{"compound": "HfSiO4", "space_group": "I41/amd", "system": "Ti on Hf's site, charge -2, spin 1, about Cs symmetry, nucleus: O with 1 Si at 1.60 Å, 1 Hf at 2.05 Å and 1 Ti at 2.30 Å, 2.3 Å from the atom with the most spin, mean of 2 alike", "method": "DFT-HSE06", "a_iso(¹⁷O) [MHz]": -2.10, "anisotropic ¹⁷O hyperfine coupling constant b (A∥ = a + 2b) [MHz]": 0.53, "¹⁷O NQCC [MHz]": -3.50, "η": 0.16, "∫(ρ↑ − ρ↓) dV over the atom's Voronoi cell [electrons]": 0.020, "local p-channel spin population (PAW-sphere projection) [electrons]": 0.002}